Computed values

- UHgP (P6$_{3}$/mmc): GGA-PBE highest magnetic moment on any atom 2.44 μ_B, magnetization 0.52 T, magnitude of the spin polarization at the Fermi level 67 %, energy advantage of parallel spin alignment over the best alternative arrangement 7 meV per magnetic atom